Calculated properties

crystal  system  functional  remark  ⁶⁷Zn C_Q [MHz]  η (EFG)
low-density amorphous structure of InGaZnO4 at 5.53 grams per cubic centimetre  Zn atom (with a share of the trapped electrons; neighbours O at 1.88, 2.14 and 2.14 Å; nearest metal In at 2.60 Å; 3.89 Å from the defect) at an O vacancy holding one H (charge -1; as H on metal; the missing O was bonded to 1 In and 2 Ga; nearest metals Ga at 1.6 Å, In at 2.3 Å, Ga at 2.6 Å, Zn at 3.5 Å and Ga at 3.5 Å)  HSE06 on r2SCAN geometries  such values missed their lab check; a learned potential made the glass; metals trap two of the electrons, and in HSE06 such forms are almost never as stable as charge +1; includes a lasting rearrangement of the glass  -31.1  0.19